At the rev-vdW-DF2//r2SCAN+rVV10 level, SiH2(NEt2)2 adsorbed on bare wurtzite ZnO(10-10) (molecularly adsorbed at 0.54 per nm²) (remark: not checked against measurements; partly dissociated, with a bond stretched by over 18%) shows an adsorption energy (negative if bound) of -2.51 eV.
At the HSE06//r2SCAN+rVV10 level, the removal of one surface atom as GeCl(g) on Ge(111) bearing one H per top Ge atom, following adsorption of 0.8 HCl per nm² (surface area of 1.25 nm² per cell) (remark: not checked against measurements; a rebuilt layer, which a real surface needn't reach; an upper bound) shows a removal energy (at the easiest site found, with any ligands taken from the surface) of 5.00 eV.
According to RPBE, Ru at the Σ19 (331)[1-10] symmetric tilt grain boundary in fcc Cu (one solute atom per 1.11 nm²) (remark: only its sign in r2SCAN was checked against measurements) has a Rice-Wang change in the work of separation per solute atom (negative if embrittling) (solute at its most stable site on either fracture surface) of 0.13 eV.
According to DD-PBE0 on HSE06 geometries, the sulfur–vacancy complex (S_N–v_B) in c-BN (charge -1, spin 1/2, about C3v symmetry, nucleus: B with 4 N at 1.51 to 1.60 Å, 3.52 Å from the atom with the most spin, mean of 3 alike) has an isotropic ¹¹B hyperfine coupling a of 0.15 MHz, an axial ¹¹B hyperfine coupling b (A∥ = a + 2b) of 1.47 MHz, a quadrupole coupling eQVzz/h of ¹¹B of -0.80 MHz and a net spin on the atom (in its Voronoi cell) of 0.007 electrons.